First-principles data

The reaction Si-H + H2 → Si-H + H2 of one molecule with one Si-H bond in Si44N62H26 model of a-SiN:H with 20% hydrogen content (at one 1.48 Å Si–H bond selected for a low transition-state energy, attacked Si coordinated by 1 H and 3 N, leaving H by 1 Si) was studied in PBE0-D3(BJ) on r²SCAN+rVV10 geometries (remark: barely checked against measurements; the glass is a bond-switching model; other bonds change too; probably about 0.2 eV too low, to judge by coupled cluster on molecules), where its transition-state energy (relative to the free gas and the empty glass) equals 1.60 eV and its activation barrier (from the molecule's lowest state beside the bond) equals 1.80 eV.